Q: What does DFT (r2SCAN) give for Sr5Si3 (I4/mcm, no. 140)?
A: The magnetic moment is 0.00 μ_B/atom.

Q: What does DFT (r2SCAN) give for Hf7Zr2Se (P-6m2, no. 187)?
A: The magnetic moment is 0.00 μ_B/atom.

Task: estimate the DFT-PBEsol result for Na2SnS3 (Cc, no. 9).
Answer: magnetic moment 0.00 μ_B/atom

Q: What does DFT (r2SCAN) give for LuAuP (P63/mmc)?
A: The magnetic moment is 0.00 μ_B/atom.

Q: What does DFT (r2SCAN) give for V4Os2BeGe (Pm)?
A: The magnetic moment is 0.00 μ_B/atom.

Task: estimate the DFT-PBEsol result for MoTc4N3 (P-6m2, no. 187).
Answer: magnetic moment 0.00 μ_B/atom

Q: What does DFT-PBE give for ScZrPt2 (Fm-3m)?
A: The magnetic moment is 0.00 μ_B/atom.

Task: estimate the r2SCAN+rVV10 result for CsPd2Sb2 (C2/m).
Answer: magnetic moment 0.00 μ_B/atom

Task: estimate the DFT (r2SCAN) result for Ba8RuSi (P4/nmm).
Answer: magnetic moment 0.00 μ_B/atom

Task: estimate the DFT (r2SCAN) result for Ni3Bi2S2 (C2/m).
Answer: magnetic moment 0.00 μ_B/atom

Q: What does DFT (r2SCAN) give for YAuZn (Imm2, no. 44)?
A: The magnetic moment is 0.00 μ_B/atom.

Task: estimate the DFT (r2SCAN) result for Mg4GeSi (P4/mmm, no. 123).
Answer: magnetic moment 0.00 μ_B/atom

Q: What does r2SCAN+rVV10 give for Bi2Sn2TeCl5 (R-3m, no. 166)?
A: The magnetic moment is 0.00 μ_B/atom.

Task: estimate the DFT (r2SCAN) result for NaB2AsO6 (R-3, no. 148).
Answer: magnetic moment 0.00 μ_B/atom

Q: What does r2SCAN+rVV10 give for CdMoBr6 (P312, no. 149)?
A: The magnetic moment is 0.25 μ_B/atom.

Q: What does DFT (r2SCAN) give for KCoO2 (Pna2_1, no. 33)?
A: The magnetic moment is 0.00 μ_B/atom.

Q: What does DFT-PBE give for Eu2(BO3)Cl (P-3m1)?
A: The magnetic moment is 2.00 μ_B/atom.

Q: What does DFT-PBE give for RbAlF4 (P-4, no. 81)?
A: The magnetic moment is 0.00 μ_B/atom.

Task: estimate the DFT (r2SCAN) result for TlGaF4 (P4/mbm, no. 127).
Answer: magnetic moment 0.00 μ_B/atom

Q: What does DFT (r2SCAN) give for LiPaCu2P2 (P-3m1, no. 164)?
A: The magnetic moment is 0.00 μ_B/atom.

Task: estimate the DFT-PBE result for RbDyO2 (R-3m, no. 166) (remark: 4f moments left out).
Answer: magnetic moment 0.00 μ_B/atom

Task: estimate the r2SCAN+U result for CrB3O6 (P63/mmc).
Answer: magnetic moment 0.00 μ_B/atom

Q: What does HSEsol give for Cs2Pt (P63/mmc)?
A: The magnetic moment is 0.00 μ_B/atom.

Q: What does DFT (r2SCAN) give for HoHSe (P-6m2, no. 187) (remark: 4f moments left out)?
A: The magnetic moment is 0.00 μ_B/atom.

Task: estimate the r2SCAN+U result for Cs4Mn3F12 (P2/m, no. 10) (remark: the magnetic order is undecided).
Answer: magnetic moment 0.16 μ_B/atom

Q: What does DFT (r2SCAN) give for Cs2Np2O7 (C2/m, no. 12)?
A: The magnetic moment is 0.00 μ_B/atom.

Task: estimate the DFT-PBE result for Ti6O (P-31c, no. 163).
Answer: magnetic moment 0.00 μ_B/atom

Task: estimate the DFT (r2SCAN) result for CaBe3O4 (C2221).
Answer: magnetic moment 0.00 μ_B/atom

Task: estimate the DFT (r2SCAN) result for Ca3NiCrO6 (R-3c, no. 167) (remark: the magnetic order is undecided).
Answer: magnetic moment 0.00 μ_B/atom

Task: estimate the DFT-PBE result for NaLuCl4 (P2/c).
Answer: magnetic moment 0.00 μ_B/atom

Task: estimate the DFT (r2SCAN) result for LuIrBe (Imm2, no. 44).
Answer: magnetic moment 0.00 μ_B/atom

Q: What does r2SCAN+D4 give for WO3 (Pna2_1, no. 33)?
A: The magnetic moment is 0.00 μ_B/atom.